Crystal  System  Method  Reaction entropy ΔS$_{r}$ (298 K, 1 bar) [J/(mol K)]  Vibrational zero-point term in Δ$_{r}$H [kJ/mol]
the gas-phase oxidative addition Ir(C2H4)(acac) + H2O → IrH(C2H4)(acac)(OH)  acac: acetylacetonate  ωB97X-D3(BJ)  -155.4  8.2
gas-phase formation of SnH(CH$_{3}$)$_{3}$ and AlH$_{2}$(CH$_{3}$) from Sn(CH$_{3}$)$_{4}$ and AlH$_{3}$ via ligand exchange  -  ωB97X-D3(BJ)  31.6  1.4
gas-phase reaction MoO2Br2 + Si(OCH3)(OSiH3)3 → MoO2(OSi(OSiH3)3)Br + CH3Br  second reactant: a molecular model of a methoxy group; surface modeled: silica  ωB97X-D3(BJ)  -42.6  -2.0
gas-phase reaction HfI4 + SiH(OSiH3)3 → HfHI3 + SiI(OSiH3)3  second reactant: a molecular model of a hydride; surface modeled: silica  ωB97X-D3(BJ)  26.1  -6.1
the gas-phase reaction H2O + Si(OH)3(Si(OH)3) → SiH(OH)3 + Si(OH)4  second reactant: a molecular model of an oxygen vacancy, which is an Si-Si bond; surface modeled: silica  ωB97X-D3(BJ)  19.8  0.9
gas-phase reaction CH3C(O)OH + SiH(OSiH3)3 → H2 + Si(OSiH3)3(OC(O)(CH3))  second reactant: a molecular model of a hydride; surface modeled: silica  ωB97X-D3(BJ)  -61.5  -19.4
reaction of TiF$_{4}$ with SiH$_{4}$ to form Ti(SiH$_{3}$)F$_{3}$ and HF in the gas phase  -  ωB97X-D3(BJ)  25.5  -0.5
gas-phase formation of MoClI$_{3}$ and SiH$_{2}$ClI from MoI$_{4}$ and SiH$_{2}$Cl$_{2}$ via ligand exchange  -  ωB97X-D3(BJ)  24.1  -0.7